DFT results

isolated Cu adatom on Ru(0001) with 25% Ir in the top layer / transition-state theory on PBEsol with r2SCAN+rVV10's prefactor (remark: not checked against measurements; the added element's arrangement is assumed) / per-path rate constant for hopping in the lowest-barrier direction at 25 °C 4.1e+09 s⁻¹ / per-path rate constant for hopping in the lowest-barrier direction at 100 °C 1.4e+10 s⁻¹ / per-path rate constant for hopping in the lowest-barrier direction at 250 °C 5.9e+10 s⁻¹
isolated Si atom adsorbed on the basal plane of single-layer 1T-HfS2 / transition-state theory on r2SCAN+rVV10 (remark: this method missed its lab check on barriers; may depend on the cell and k-mesh) / per-path rate constant for hopping in the lowest-barrier direction at 25 °C 14000 s⁻¹ / per-path rate constant for hopping in the lowest-barrier direction at 100 °C 750000 s⁻¹ / per-path rate constant for hopping in the lowest-barrier direction at 250 °C 7.2e+07 s⁻¹ / per-path rate constant for hopping in the lowest-barrier direction at 400 °C 9.1e+08 s⁻¹
a single H adatom on bare β-Mo2N(001) / transition-state theory on rev-vdW-DF2 (remark: the same calculation in r2SCAN+rVV10 missed its lab check on barriers) / per-path rate constant for hopping in the lowest-barrier direction at 25 °C 4.9e+07 s⁻¹ / per-path rate constant for hopping in the lowest-barrier direction at 100 °C 6.5e+08 s⁻¹ / per-path rate constant for hopping in the lowest-barrier direction at 250 °C 1.3e+10 s⁻¹ / per-path rate constant for hopping in the lowest-barrier direction at 400 °C 6.5e+10 s⁻¹
a single Cu adatom on Cu(111) with Mn in a quarter of its top layer / transition-state theory on r2SCAN+rVV10 with PBEsol's prefactor (remark: not checked against measurements; the added element's arrangement is assumed) / per-path rate constant for hopping in the lowest-barrier direction at 25 °C 250000 s⁻¹ / per-path rate constant for hopping in the lowest-barrier direction at 100 °C 6.2e+06 s⁻¹ / per-path rate constant for hopping in the lowest-barrier direction at 250 °C 2.4e+08 s⁻¹ / per-path rate constant for hopping in the lowest-barrier direction at 400 °C 1.8e+09 s⁻¹
isolated Cu adatom on W(110) with 25% Au in the top layer / transition-state theory on PBEsol with r2SCAN+rVV10's prefactor (remark: not checked against measurements; the added element's arrangement is assumed) / per-path rate constant for hopping in the lowest-barrier direction at 25 °C 18 s⁻¹ / per-path rate constant for hopping in the lowest-barrier direction at 100 °C 3100 s⁻¹ / per-path rate constant for hopping in the lowest-barrier direction at 250 °C 1e+06 s⁻¹ / per-path rate constant for hopping in the lowest-barrier direction at 400 °C 2.6e+07 s⁻¹
lone Zn ad-atom on Ta(110) / transition-state theory on RPBE with r2SCAN+rVV10's prefactor (remark: the same calculation in r2SCAN+rVV10 missed its lab check on barriers; only a scale, as the barrier is under 3 kT) / per-path rate constant for hopping in the lowest-barrier direction at 400 °C 8e+10 s⁻¹
a single Cu adatom on Ir(110) / transition-state theory on PBEsol (remark: the same calculation in r2SCAN+rVV10 missed its lab check on barriers) / per-path rate constant for hopping in the lowest-barrier direction at 25 °C 16 s⁻¹ / per-path rate constant for hopping in the lowest-barrier direction at 100 °C 2900 s⁻¹ / per-path rate constant for hopping in the lowest-barrier direction at 250 °C 1.1e+06 s⁻¹ / per-path rate constant for hopping in the lowest-barrier direction at 400 °C 2.9e+07 s⁻¹
a single Cu adatom on monolayer h-BN / transition-state theory on PBEsol with r2SCAN+rVV10's prefactor (remark: the same calculation in r2SCAN+rVV10 missed its lab check on barriers; only a scale, as the barrier is under 3 kT) / per-path rate constant for hopping in the lowest-barrier direction at 250 °C 1.2e+11 s⁻¹ / per-path rate constant for hopping in the lowest-barrier direction at 400 °C 2.2e+11 s⁻¹
Ag adatom on Ag(111), ε_biax = −1.5% / transition-state theory on r2SCAN+rVV10 (remark: not checked against measurements; only a scale, as the barrier is under 3 kT) / per-path rate constant for hopping in the lowest-barrier direction at 25 °C 1.6e+11 s⁻¹ / per-path rate constant for hopping in the lowest-barrier direction at 100 °C 2.4e+11 s⁻¹ / per-path rate constant for hopping in the lowest-barrier direction at 250 °C 3.9e+11 s⁻¹ / per-path rate constant for hopping in the lowest-barrier direction at 400 °C 5.1e+11 s⁻¹
single Cu adatom on 3% biaxially tensile-strained Mo(110) / transition-state theory on r2SCAN+rVV10 (remark: not checked against measurements) / per-path rate constant for hopping in the lowest-barrier direction at 25 °C 1.7e+07 s⁻¹ / per-path rate constant for hopping in the lowest-barrier direction at 100 °C 1.6e+08 s⁻¹ / per-path rate constant for hopping in the lowest-barrier direction at 250 °C 2e+09 s⁻¹ / per-path rate constant for hopping in the lowest-barrier direction at 400 °C 8e+09 s⁻¹
lone Co ad-atom on Pd(100) / transition-state theory on RPBE with PBEsol's prefactor (remark: the same calculation in r2SCAN+rVV10 missed its lab check on barriers; the slab's magnetism may be an artefact) / per-path rate constant for hopping in the lowest-barrier direction at 25 °C 0.00099 s⁻¹ / per-path rate constant for hopping in the lowest-barrier direction at 100 °C 1.4 s⁻¹ / per-path rate constant for hopping in the lowest-barrier direction at 250 °C 5200 s⁻¹ / per-path rate constant for hopping in the lowest-barrier direction at 400 °C 500000 s⁻¹
lone Ir ad-atom directly on TaC(100), with no layer in between / transition-state theory on r2SCAN+rVV10 (remark: this method missed its lab check on barriers) / per-path rate constant for hopping in the lowest-barrier direction at 25 °C 100 s⁻¹ / per-path rate constant for hopping in the lowest-barrier direction at 100 °C 8700 s⁻¹ / per-path rate constant for hopping in the lowest-barrier direction at 250 °C 1.3e+06 s⁻¹ / per-path rate constant for hopping in the lowest-barrier direction at 400 °C 2.2e+07 s⁻¹
single Ir atom adsorbed on Rh(111) at a biaxial strain of −1.5% / transition-state theory on PBEsol (remark: not checked against measurements; functionals disagree on its spin) / per-path rate constant for hopping in the lowest-barrier direction at 25 °C 3.3e+08 s⁻¹ / per-path rate constant for hopping in the lowest-barrier direction at 100 °C 1.9e+09 s⁻¹ / per-path rate constant for hopping in the lowest-barrier direction at 250 °C 1.3e+10 s⁻¹ / per-path rate constant for hopping in the lowest-barrier direction at 400 °C 4e+10 s⁻¹
single Ni adatom on monolayer MoS2 under 1.5% of biaxial tension / transition-state theory on PBEsol with r2SCAN+rVV10's prefactor (remark: the same calculation in r2SCAN+rVV10 missed its lab check on barriers) / per-path rate constant for hopping in the lowest-barrier direction at 25 °C 0.011 s⁻¹ / per-path rate constant for hopping in the lowest-barrier direction at 100 °C 9.4 s⁻¹ / per-path rate constant for hopping in the lowest-barrier direction at 250 °C 22000 s⁻¹ / per-path rate constant for hopping in the lowest-barrier direction at 400 °C 1.6e+06 s⁻¹
a single Cu adatom on Co(0001) under 1.5% of biaxial compression / transition-state theory on RPBE (remark: not checked against measurements; only a scale, as the barrier is under 3 kT) / per-path rate constant for hopping in the lowest-barrier direction at 25 °C 1.9e+11 s⁻¹ / per-path rate constant for hopping in the lowest-barrier direction at 100 °C 2.9e+11 s⁻¹ / per-path rate constant for hopping in the lowest-barrier direction at 250 °C 4.7e+11 s⁻¹ / per-path rate constant for hopping in the lowest-barrier direction at 400 °C 6.2e+11 s⁻¹
a single Zr adatom on bare Si(100), with buckled dimers (p(2×2)) / transition-state theory on HSE06//r2SCAN+rVV10 (remark: the same calculation in r2SCAN+rVV10 missed its lab check on barriers; the program warned about an electronic state; assumes that the spin changes freely along the path; the prefactor is assumed, and may be tenfold off) / per-path rate constant for hopping in the lowest-barrier direction at 25 °C 1.2e-19 s⁻¹ / per-path rate constant for hopping in the lowest-barrier direction at 100 °C 3.5e-13 s⁻¹ / per-path rate constant for hopping in the lowest-barrier direction at 250 °C 9e-06 s⁻¹ / per-path rate constant for hopping in the lowest-barrier direction at 400 °C 0.12 s⁻¹